First-principles data

Within rev-vdW-DF2, the band of the umbrella of CH3 bonded to Mo (one mode per cell) at the reacting site after the step O-MoCl4* + AlMe3 → O-MoMeCl3* + AlMe2Cl (earlier: MoCl5 binds at O-H and loses Cl as HCl) on α-cristobalite SiO2(101) surface with 4.9 single silanol groups per nm² (cell area 1.6 nm²) (remark: not checked against measurements; the product may have lower forms) is found to have a surface-normal component of the infrared intensity per cell of 5.0 km/mol.
A surface Hf atom (bonded to 6 O, and to C of the adsorbate; 1.1 Å below the adsorbate-free surface's top heavy atom) beside intact adsorbed CO on bare, unpassivated (-111) surface of the monoclinic polymorph of HfO2 (adsorbate coverage of 0.76 per nm²) was studied in PBEsol ΔSCF on r2SCAN+rVV10 geometries (remark: its lab check passed, but had no case like this; less sure for a transition metal in a compound), where its Hf 4f7/2 binding energy shift relative to the substrate peak equals 0.24 eV.
The band of the O-H stretch of OH bonded to two Al (one mode per cell) at the reacting site after the step O-SiMe3* + Al2Me6 → O-Al2Me5* + SiMe4 (earlier: SiMe3(NMe2) binds at O-H and loses NMe2 as HNMe2) on OH-terminated α-Al2O3(0001) with 15.3 bridging OH nm⁻² (cell area 1.4 nm²) was studied in rev-vdW-DF2 (remark: such values missed their lab check in r2SCAN+rVV10; the product may have lower forms), where its wave number (harmonic) equals 3725 cm⁻¹.